1. dissociation step *CCHNCC → *CCHNC + *C on the (111) facet of Ni: rev-vdW-DF2 (remark: this method missed its lab check) transition-state energy relative to the adsorbed reactant 1.31 eV
2. α-Al₂O₃, arsenic incorporated on the aluminum sublattice, lowest-energy structure taken separately for each charge: DFT (r2SCAN) (remark: the supercell may bias an open shell's anisotropy; not checked against measurements) gradient of formation energy against tensile biaxial strain, (001) plane, charge -1, p-type limit (EF at VBM) -485 meV/%, linear coefficient of E_f(ε) for uniaxial stress in the [100] direction, ε > 0 in tension, charge state -1, εF at the VBM -171 meV/%
3. cleavage of the Si–N bond of the silicon nitride cluster model Si(NH₂)₃-NHSi(OH)₃ by HF in aqueous solution, extra explicit waters: 3, etchant: 1 M, mechanism: associative: LC-ωPBE-D3(BJ)/SMD//B3LYP-D4 (remark: this method missed its lab check) relative Gibbs energy of the pre-reactive complex (25 °C, separated reactants as zero) -16.0 kJ mol⁻¹, G(TS1) − G(separated reactants) for Si–F formation at 25 °C 5.7 kJ mol⁻¹, free-energy difference at 25 °C (first intermediate, an adduct, minus separated reactants) -46.2 kJ mol⁻¹, Gibbs free energy of the second transition state (H transfer) relative to the separated reactants at 25 °C -10.4 kJ mol⁻¹, free energy of intermediate 2 (an adduct) with respect to the isolated reactants at 25 °C -34.9 kJ mol⁻¹, Gibbs energy ΔG of transition state 3 (hydrogen transfer step) with respect to infinitely separated reactants at 25 °C -11.3 kJ mol⁻¹
4. sodium–aluminum neutral-atom pair in isolation, pair potential normalized to the Coulomb repulsion of the bare nuclei, lowest electronic state obtained: scalar-relativistic r²SCAN (remark: not checked against measurements) screening function Φ(R = 0.8 Å) 0.0364, screening function Φ(R = 0.9 Å) 0.0251, screening function Φ(R = 1 Å) 0.0177, screening function Φ(R = 1.1 Å) 0.0129, screening function Φ(R = 1.2 Å) 0.00976, screening function Φ(R = 1.3 Å) 0.00758
5. bare Si(100) in the p(2×2) buckled-dimer reconstruction, O atom (in CHO2; bonded to C) of reacted HCOOH (split into CHO2 (on Si) and H (on Si)), surface coverage 0.85 nm⁻²: r²SCAN+rVV10 (remark: other products may be lower) interatomic distance between bonded O and C atoms 1.20 angstrom, vertical distance above the highest heavy atom of the adsorbate-free surface 2.1 angstrom
6. single Cr atom on free-standing graphene with a divacancy whose rim is decorated with one H on each of its 4 atoms: r²SCAN+rVV10 (remark: not checked against measurements; assumes that the spin changes freely; a lower state that displaces an atom of the sheet isn't counted) permeation barrier across the sheet, referenced to the lowest-energy site 0.59 eV
7. gaseous SiF4(NHMe2), name: (dimethylamine)tetrafluorosilicon: ωB97M-V//ωB97X-D3(BJ) (remark: not checked against measurements; the ion is at best metastable) VDE (fragmented anion, loosely held together) 2.54 eV
8. vacuum-separated Hf₀.₅Zr₀.₅O₂ (001) slab containing 6 cation planes and constructed from the non-centrosymmetric orthorhombic structure (space group Pca2_1), HF coverage of 1 per 26 Å² on each side, polar axis along [001], Hf and Zr on alternating planes, faces identified by the as-cut polarization: PBEsol on r²SCAN+rVV10 geometries (remark: not checked against measurements; the film left that phase as it relaxed, and what it became depends on the search) surface excess energy per unit area relative to the parent crystal and gaseous HF at 0 K, averaged over both sides 0.360 J/m^2, formation energy relative to monoclinic P21/c bulk and gas-phase HF at 0 K 154.9 meV per cation
9. perovskite SrTiO3, (110) film clamped to the lattice of SrIrO3, space group Cc, pseudocubic axes a ≤ b, single domain at 0 K and fixed strain: DFT (LDA) (remark: the same calculation in r2SCAN+rVV10 missed its lab check; a very soft mode makes the permittivity uncertain normal to the film; the cell is polar, so this may be a frozen ferroelectric's response; omits the quantum motion that keeps real SrTiO3 non-polar) minimum eigenvalue of the total (electronic + ionic) dielectric tensor 293, middle principal value of the diagonalised static permittivity tensor 437, static relative permittivity εr (maximum principal value) 830
10. RhH(PF₃)₄ on Si-terminated MnP-type RhSi(011), axes b < a < c: r²SCAN+rVV10//rev-vdW-DF2 (remark: the same calculation in rev-vdW-DF2 missed its lab check) binding energy to the surface (negative if bound) -0.79 eV, energy of formation from Rh(s), HF(g), PH₃(g) and H₂(g) -9.15 eV
11. H/β-Si₃N₄(0001) (single adatom, clean surface): rev-vdW-DF2 (remark: not checked against measurements; the surface is metastable, as it has a lower form) adsorption energy relative to the free atom (negative = bound) -3.332 eV
12. metal-insulator-metal stack (amorphous Al₂O₃, TiN(001) electrodes, O excess of 5.2 atoms/nm²), Ti atom (bonded to 5 N at 1.93 to 2.15 Å; 2.2 Å from the defect's centre; 0.3 Å into the electrode from the electrode's outer plane) at an O vacancy (1.9 Å into the amorphous Al2O3 from the electrode's outer plane) in a stack: PBEsol ΔSCF on r²SCAN geometries (remark: atoms' shifts narrowly missed their lab check; one small model of the interface; the stack has a lower, rebuilt form) ΔEB(Ti 2p) relative to the same atom in the defect-free system -0.51 eV, initial-state term of ΔEB(Ti 2p) relative to the same atom in the defect-free model -0.41 eV, final-state (screening) contribution to the Ti 2p binding energy shift relative to the same atom in the defect-free structure -0.10 eV
13. bromine–bismuth neutral-atom pair in isolation, lowest state identified, spin-unrestricted SCF: scalar-relativistic r²SCAN net number of unpaired electrons at 0.8 Å 2, net number of unpaired electrons at 0.9 Å 2, net number of unpaired electrons at 1 Å 2, net number of unpaired electrons at 1.1 Å 2, net number of unpaired electrons at 1.2 Å 2, net number of unpaired electrons at 1.3 Å 2
14. the reaction CH3CHCH* → CH3CCH* + H* on Si-terminated Mo3Si(110): harmonic transition-state theory on RPBE//rev-vdW-DF2 log10 k_fwd (s⁻¹) at 200 °C 5.2, log10 k_fwd (s⁻¹) at 300 °C 6.6, log10 k_fwd (s⁻¹) at 400 °C 7.5, 300 °C reverse rate constant per site at unit coverages, log10(k/s⁻¹) 9.6
15. CH₃C adsorbed on Ir(211), surface cell area 1.09 nm²: r²SCAN+rVV10//rev-vdW-DF2 average formation energy per adsorbed species at 0.9 per square nanometre, relative to CH₄ and H₂ in the gas phase 0.80 eV, average formation energy per adsorbed species at 2.7 per square nanometre, relative to CH₄ and H₂ in the gas phase 0.83 eV, average formation energy per adsorbed species at 3.7 per square nanometre, relative to CH₄ and H₂ in the gas phase 0.87 eV, average formation energy per adsorbed species at 4.6 per square nanometre, relative to CH₄ and H₂ in the gas phase 0.90 eV, average formation energy per adsorbed species at 5.5 per square nanometre, relative to CH₄ and H₂ in the gas phase 0.92 eV, average formation energy per adsorbed species at 7.3 per square nanometre, relative to CH₄ and H₂ in the gas phase 1.05 eV
16. nitrogen-decorated oxygen vacancy close to the a-Al₂O₃/bixbyite-In₂O₃(001) interface, 7.3 Å from interface 1, on the bixbyite In₂O₃ side: DFT (r2SCAN) (remark: one site in one model; shallow levels aren't counted; includes a wider rearrangement of the stack) stable defect charge at EF = 0, with EF measured from the VBM of bixbyite In₂O₃ 3 e, charge state of lowest formation energy with EF at the CBM of In₂O₃ in the bixbyite structure -1 e
17. cation-codoped polar orthorhombic ZrO₂ containing Al (3.12% of cation sites) and Ta (3.12% of cation sites), 0 GPa, one Zr₃₀AlTaO₆₄ quasirandom supercell, spatially uniform +P to −P switching, cross-plane oxygen motion through Pbcm: r²SCAN+rVV10 (remark: not checked against measurements) energy barrier for polarization reversal 127.6 meV per formula unit, E_reversed − E_initial (dopants fixed in place) -2.0 meV per formula unit, half the switched polarization along c 70.1 μC/cm²
18. O3 adsorbed on hydroxylated monoclinic HfO2(-111), with 2.3 terminal OH and 2.3 bridging OH per nm², coverage 0.76 per nm², intact: r²SCAN+rVV10 (remark: not checked against measurements) ΔE_ads (negative means binding) -0.97 eV
19. F occupying the oxygen site in a-InGaZnO₄, where the host O had one 1.91 Å bond to Ga and three bonds to In of 2.14, 2.26 and 2.33 Å: HSE06 (relaxed in HSE06) (remark: a learned potential made the glass; not checked against measurements; one site in one model) (+/-) level's depth below the conduction band minimum -1.10 eV
20. Al-Ta compound Al₃Ta in I4/mmm, tetragonal, (213) surface plane, outer planes as cut: Ta/Al/Al/Al at depths of 0.0/0.4/0.7/1.1 Å, axes: 3.8 × 3.8 × 8.6 Å: optB88-vdW//rev-vdW-DF2 (remark: not checked against measurements) E_surf (at mid-range chemical potentials) 2.50 J/m^2
21. aqueous cleavage of the Si-N bond of SiF-NH at a corner of the cage Si4(NH)6, whose other corners bear H (a cluster model of silicon nitride) by acid hydrolysis with H3O⁺, extra explicit waters: 3, etchant: 1 M, mechanism: associative: LC-ωPBE-D3(BJ)/SMD//B3LYP-D4 (remark: this method missed its lab check) relative Gibbs energy of the pre-reactive complex (25 °C, separated reactants as zero) -5.7 kJ mol⁻¹, G(TS1) − G(separated reactants) for Si–O formation at 25 °C 12.4 kJ mol⁻¹, Gibbs free energy change for forming the intermediate adduct from the separated reactants at 25 °C -24.5 kJ mol⁻¹, Gibbs energy change from the separated reactants to transition state 2 (Si–N bond scission accompanied by 3 hydrogen transfers) at 25 °C -18.8 kJ mol⁻¹, free energy of the product complex with respect to the isolated reactants at 25 °C -124.1 kJ mol⁻¹
22. amorphous mixed oxide of indium, gallium and zinc in the atomic proportions 5:1:6, O atom (neighbours In at 2.13 Å (which has 6 O), In at 2.17 Å (5 O), In at 2.18 Å (5 O), In at 2.23 Å (6 O)), defect-free, melt-quenched sample 1, broadened by 1 eV, energy scale aligned to the experimental peak of ZnO: r²SCAN with a full core hole (remark: such values missed their lab check; a learned potential made the glass) O K-edge absorption threshold (taken at a cross-section of 0.25 Mb) 531.80 eV, spectral centroid Ec of the oxygen K-edge absorption in the range 528 to 548 eV 538.16 eV, O K-edge XANES peak energy (peak 1 of 2) 533.5 eV, absorption peak position E_peak at the O K edge (peak 2 of 2) 538.5 eV
23. FeB-type ZrSi, relaxed using the r2SCAN functional, b the shortest axis and a the longest: PBEsol + Boltzmann transport with a constant mean free path (remark: the same calculation in r2SCAN missed its lab check; a component's sign depends on the scattering that is assumed) low-field Hall coefficient R0 for H ∥ a at T = 295 K -6.79 ×10⁻¹⁰ m³/C, ordinary Hall effect (OHE) coefficient in a weak b-axis magnetic field at 295 K (negative for electrons) -18.5 ×10⁻¹⁰ m³/C, RH (ordinary, B → 0, B ∥ c, T = 295 K, negative if electron-like) -1.16 ×10⁻¹⁰ m³/C, directionally averaged low-field Hall coefficient R0 at T = 295 K -8.82 ×10⁻¹⁰ m³/C
24. Al-substituted Ga₀.₇₅Sc₀.₂₅N in the zinc blende structure, with an Al cation site fraction of 25%, fully relaxed Ga₂₄Sc₁₂Al₁₂N₄₈ supercell, one special quasi-random structure: DFT (LDA) lattice parameter a 4.514 angstrom